{"formula": "*CH₃C(O)CHCHCHCH → *CH₃C(O)CHCHCHC + *H over Ru(0001)", "xc": "rev-vdW-DF2", "remark": "this method missed its lab check", "activation barrier from the adsorbed reactant [eV]": 0.25}
{"formula": "ordered Hf₀.₅Zr₀.₅O₂", "sg": "Pc", "case": "F(O)–V(Hf) complex, polar orthorhombic phase, Hf and Zr in alternate (001) planes, charge -3, on the O site with 2 Hf at 2.04 to 2.13 Å and 1 Zr at 2.17 Å, atom: F with 1 Hf at 2.14 Å, 1 Zr at 2.16 Å and 3 O at 2.46 to 2.76 Å, part of the defect", "xc": "r2SCAN ΔSCF", "remark": "such values missed their lab check, which had only other elements", "core-level F 1s binding-energy shift (relative to F on O's site at charge +1) [eV]": -1.82, "initial-state part of the F 1s shift (relative to F on O's site at charge +1) [eV]": -1.77, "final-state (screening) part of the F 1s shift (relative to F on O's site at charge +1) [eV]": -0.05}
{"formula": "(Zn, V)-codoped AlN in the rocksalt structure (8.33% and 4.17% of cation sites, respectively)", "case": "zero stress, one Al₄₂Zn₄V₂N₄₈ special quasirandom structure (SQS)", "xc": "r2SCAN+rVV10", "volume per cation site [Å³]": 16.82}
{"formula": "breaking of the Si-O bond in a cluster model of SiO₂, Si(OSiH₃)(OH)₂-OSiH₃, by HF with H₃O⁺ participation in the aqueous phase", "case": "associative reaction path, 1 M etchant as a preformed complex, 3 added explicit waters", "xc": "ωB97M-V/C-PCM//B3LYP-D4", "remark": "this method missed its lab check", "Gibbs energy of the reactant complex relative to the separated reactants (25 °C) [kJ/mol]": 35.1, "Gibbs energy of the first transition state relative to the separated reactants (Si-F forms and 3 H transfers, 25 °C) [kJ/mol]": 78.0, "Gibbs energy of the first intermediate relative to the separated reactants (adduct, 25 °C) [kJ/mol]": 22.2, "Gibbs energy of the second transition state relative to the separated reactants (H transfer, 25 °C) [kJ/mol]": 61.3, "Gibbs energy of the second intermediate relative to the separated reactants (adduct, 25 °C) [kJ/mol]": 53.5, "Gibbs energy of the third transition state relative to the separated reactants (H transfer, 25 °C) [kJ/mol]": 52.8}
{"formula": "H-terminated Si₀.₅Ge₀.₅(100)-(2×1) with one H per dimer atom", "case": "etch step (*Ge)(*GeH)(*Si)Si(OH) + H2O(g) → (*GeH)(*Si)Si(OH)2 + *GeH (H2O breaking the Si-Ge back bond), reactant geometry at Si: r(Si–O) = 1.66, r(Si–Si) = 2.36, r(Si–Ge) = 2.40 and 2.47 Å, scissile bond 2.40 Å, A_cell = 1.22 nm²", "xc": "r2SCAN+rVV10", "remark": "one random arrangement of the alloy", "change in the cell's outward dipole (at the transition state, from the surface before the step) [e Å]": 0.23, "Hirshfeld charge of the reacting Ge atom (at the transition state) [e]": -0.08, "Hirshfeld charge of the reacting Si atom (at the transition state) [e]": 0.27, "Hirshfeld charge of the reacting O atom (at the transition state) [e]": -0.14, "Hirshfeld charge of the reacting H atom (at the transition state) [e]": 0.08, "change in the cell's outward dipole (with the products adsorbed, from the surface before the step) [e Å]": -0.02}
{"formula": "amorphous In-Ga-Zn oxide (In:Ga:Zn = 4:2:3)", "case": "In atom (neighbours O at 2.06, 2.06 and 2.11 Å; H at 1.73 Å; nearest metal Zn at 3.17 Å; 1.73 Å from the defect) at an O vacancy holding two H (charge 0; as two H on metals; the missing O was bonded to 4 In; nearest metals In at 2.1 Å, In at 2.2 Å, In at 2.6 Å, In at 2.6 Å and In at 3.3 Å)", "xc": "r2SCAN", "remark": "such values missed their lab check, which had only other elements; a learned potential made the glass; the sign means little, as η is near 1", "quadrupole coupling C_Q of ¹¹⁵In [MHz]": 305, "field-gradient asymmetry η": 0.93}
{"formula": "PO⁻ formation by gas-phase elimination of atomic H from P(O)H⁻", "xc": "ωB97M-V//ωB97X-D3(BJ)", "remark": "not checked against measurements", "dissociation energy at 0 K [eV]": 2.76}
{"formula": "isolated neutral Si–Co atom pair", "case": "vs. Ecm, classical scattering on the repulsive part of V(r), lowest state found", "xc": "scalar-relativistic LDA", "remark": "not checked against measurements", "momentum-transfer cross section (at 100 eV) [Å²]": 2.76, "momentum-transfer cross section (at 300 eV) [Å²]": 1.71, "momentum-transfer cross section (at 1000 eV) [Å²]": 0.845, "momentum-transfer cross section (at 3000 eV) [Å²]": 0.390}
{"formula": "[CoF₃(H₂O)₂]- (solvent: water)", "case": "trigonal bipyramidal, quartet", "xc": "B3LYP-D4/C-PCM with no outer waters", "O-H bond length of the most positive H [Å]": 0.971, "zero-point energy [kJ/mol]": 136.6, "coordination number of Co": 5}
{"formula": "Si0.5Ge0.5(100)-(2×1), with one H on each dimer atom versus amorphous HfO2 with 6.7 OH per nm²", "case": "initial uptake of tetrakis(dimethylamido)hafnium after the inhibitor butanethiol (100 Pa; a full layer wherever it stays), precursor pressure of 10 Pa", "xc": "transition-state theory on r2SCAN+rVV10 (no better than guessing on published processes)", "remark": "this method missed its lab check on sticking probabilities; first steps on ideal surfaces, not a film's selectivity; one patch of a glass that a learned potential made; the limits are for a further step that takes 1 s or no time; this approach missed its lab check on selectivity; uptake on H-terminated SiGe may be too low; uptake on HfO2 may be too low", "lower limit of log10 of the uptake rate on H-terminated SiGe over that on HfO2 (150 °C)": -2.8, "lower limit of log10 of the uptake rate on H-terminated SiGe over that on HfO2 (250 °C)": -3.5, "upper limit of log10 of the uptake rate on H-terminated SiGe over that on HfO2 (150 °C)": 1.5, "upper limit of log10 of the uptake rate on H-terminated SiGe over that on HfO2 (250 °C)": 2.2}
{"formula": "glassy In₂O₃", "case": "In atom (bonded to 4 O at 2.03 to 2.14 Å), defect-free quenched configuration #3", "xc": "r2SCAN with semicore states", "remark": "such values missed their lab check, which had only other elements; a learned potential made the glass", "quadrupole coupling C_Q of ¹¹⁵In [MHz]": -333}
{"formula": "TiSi₂(001) (Strukturbericht C54, clean surface)", "case": "C atom (in C6H7; bonded to 3 C, and to Ti of the surface) of reacted Pt(MeCp)Me3 (split into C3H9Pt (on Si and Ti) and C6H7 (on Ti)), adsorbate coverage of 0.64 per nm²", "xc": "r2SCAN+rVV10", "remark": "the thin slab distorts; the surface is metastable, as it has a lower form; other products may be lower", "shortest bond length C-C [Å]": 1.42, "longest bond length C-C [Å]": 1.49, "bond length C-Ti (to the surface) [Å]": 2.51, "height above the adsorbate-free surface's top heavy atom [Å]": 2.7}
{"formula": "bare Ir(111)", "case": "surface Ir atom (bonded to H and 9 Ir; level with the adsorbate-free surface's top heavy atom; one of 4 alike) beside reacted SiH3(NEt2) (split into C4H10NSi (on Ir) and 3 × H (on Ir)), coverage 0.98 per nm²", "xc": "r2SCAN+rVV10", "remark": "other products may be lower", "bond length Ir-H [Å]": 1.92, "shortest bond length Ir-Ir [Å]": 2.64, "longest bond length Ir-Ir [Å]": 2.78}
{"formula": "H–Si(100)(2×1) with one Si–H bond per dimer atom", "case": "band of the C-H stretch of CH2 bonded to C and N (the lower in wavenumber of 2 such; one mode per cell) at the reacting site after the step Si-H* + Hf(NEtMe)4 → Si-NEtMe* + HfH(NEtMe)3, 1.2 nm² surface cell", "xc": "r2SCAN+rVV10", "remark": "the product may have lower forms", "harmonic wavenumber [cm-1]": 2912, "anharmonic wavenumber (Morse estimate) [cm-1]": 2772, "harmonic wavenumber with D in place of H [cm-1]": 2123}
{"formula": "wurtzite gallium(III) nitride", "case": "Ti(Ga) center, μi = μi(pure element) for every species", "xc": "rev-vdW-DF2 with HSE06 band edges", "remark": "not checked against measurements", "formation energy with Fermi level in mid gap [eV]": -2.02, "most stable charge with Fermi level in mid gap [e]": 1}
{"formula": "step in which adsorbed MoCl₅ and adsorbed SiI₃ react to give adsorbed MoCl₄ and adsorbed SiClI₃ on Si-terminated tetragonal MoSi₂(112)", "xc": "optB88-vdW//rev-vdW-DF2", "remark": "this method puts whole depositions too far uphill; an adsorbate has partly split", "reaction energy (each species adsorbed separately) [eV]": -0.20}